Simulation summary

interface of β-Al0.5In0.5GaO3 with β-In0.5Ga1.5O3, (010) orientation, at the in-plane lattice constant of β-In0.25Ga1.75O3
functional: a dielectric-dependent hybrid+SOC
conduction band offset Ec(β-In0.5Ga1.5O3) − Ec(β-Al0.5In0.5GaO3): -0.380 eV
computed band gap Eg of β-Al0.5In0.5GaO3: 4.69 eV
computed band gap Eg of β-In0.5Ga1.5O3: 4.45 eV

film of hcp Tl(0001) on cubic LaRh2(111)
functional: r2SCAN+rVV10
work of separation: 2.07 J/m2
d_min (film–substrate): 2.66 Å
ΔΦ (Tl relative to LaRh2): 0.584 eV

film of hexagonal InN(11-20) on defect chalcopyrite ZnAl2Te4(100)
functional: r2SCAN+rVV10
work of separation: 0.327 J/m2
d_min (film–substrate): 3.05 Å
dipole-induced potential shift at the interface: 0.674 eV

monolayer MoTe2 stacked on monolayer Mo0.5W0.5Se2
functional: HSE06 with r2SCAN's spin-orbit shift
computed band gap Eg of Mo0.5W0.5Se2: 1.76 eV
computed band gap Eg of MoTe2: 1.37 eV

R-3m NaInSe2(01-12) on Fd-3m Ge(111), fit 3
functional: r2SCAN+rVV10
work of separation: 1.07 J/m2
d_min (film–substrate): 2.45 Å
dipole-induced potential shift at the interface: -0.423 eV

NbC on Cd2SeTe(001)
functional: r2SCAN
interfacial energy per unit area (γ_int): 0.546 J/m2

film of trigonal V6C5(0001) on cubic CsH(111)
functional: r2SCAN+rVV10
d_min (film–substrate): 3.44 Å
dipole-induced potential shift at the interface: 3.46 eV

film of orthorhombic RbO(011) on chalcopyrite AgAlTe2(101), lattice match 3
functional: r2SCAN+rVV10
work of separation: 0.247 J/m2
d_min (film–substrate): 3.52 Å
dipole-induced potential shift at the interface: -2.39 eV

film of tetragonal AgAlSe2(101) on InSe(0001) [P6_3/mmc]
functional: r2SCAN+rVV10
work of separation: 0.216 J/m2
d_min (film–substrate): 2.87 Å
dipole-induced potential shift at the interface: 0.302 eV

film of tetragonal ZrAl3(001) on cubic TiN(100)
functional: r2SCAN+rVV10
work of separation: 1.71 J/m2
d_min (film–substrate): 2.18 Å
ΔΦ (ZrAl3 relative to TiN): 1.44 eV

film of tetragonal Hf2Ge(112) on CsCl-type HoHg(111)
functional: r2SCAN+rVV10
work of separation: 3.04 J/m2
d_min (film–substrate): 2.76 Å
ΔΦ (Hf2Ge relative to HoHg): 0.923 eV

triclinic ordered Hf0.75Ti0.25O2 [No. 2]
functional: r2SCAN
net magnetization: 0.00 μB/atom

Al2O3 with a Ta3Ti overlayer
functional: r2SCAN with HSE06 band edges
remark: a learned potential made the glass; doubtful
Schottky barrier height for holes: 4.55 eV

film of hexagonal Dy(0001) on rhombohedral Y2C(0001)
functional: r2SCAN+rVV10
work of separation: 2.15 J/m2
d_min (film–substrate): 3.83 Å
ΔΦ (Dy relative to Y2C): -0.661 eV

(110) orthorhombic Ca3Hg surface [No. 62]
functional: r2SCAN
surface energy: 0.61 J/m2

Mg on amorphous Al2O3
functional: r2SCAN
remark: a learned potential made the glass
metal work function after separation from the dielectric: 3.62 eV